Calculated properties

Crystal; Symmetry; System; Theory; Remark; Result
molybdenum (Mo); Im-3m, No. 229; freestanding 1.78-nm-thick (110)-oriented thin film, 8 atomic layers, 300 K, current along [001]; PBEsol + non-self-consistent spin-orbit coupling on rescaled r2SCAN geometries; not checked against measurements; "ballistic electrical conductance per unit transverse length 31.5 G₀/nm; ballistic Landauer conductance per cross-sectional area G/A 1.38 ×10¹⁵ S/m²; area-normalized ballistic conductance relative to bulk 1.07; bulk-normalized conductivity (CRTA, same τ as bulk) 0.920"
iridium (Ir); Fm-3m, No. 225; freestanding 0.68-nm-thick (110)-oriented thin film, 5 atomic layers, with 9.5 Cl atoms/nm² adsorbed in an ordered layer on the top face, 300 K, current along [1-10]; PBEsol + non-self-consistent spin-orbit coupling on rescaled r2SCAN geometries; "not checked against measurements; functionals differ widely on its moments; the adsorbed atoms are so close that they probably repel and overlap"; "G_ball/W (ΔE_F = -0.2 eV) 10.3 G₀/nm; G_ball/W (ΔE_F = -0.1 eV) 10.4 G₀/nm; G_ball/W (ΔE_F = +0.1 eV) 13.0 G₀/nm; G_ball/W (ΔE_F = +0.2 eV) 12.3 G₀/nm"
RuAl; Pm-3m; free-standing 3.13 nm thick (100) film, 21 atomic layers, both faces Al-terminated, 300 K, current along [011]; RPBE on rescaled r2SCAN geometries; not checked against measurements; "G_ball/W (ΔE_F = -0.2 eV) 54.2 G₀/nm; G_ball/W (ΔE_F = -0.1 eV) 50.0 G₀/nm; G_ball/W (ΔE_F = +0.1 eV) 39.9 G₀/nm; G_ball/W (ΔE_F = +0.2 eV) 33.7 G₀/nm"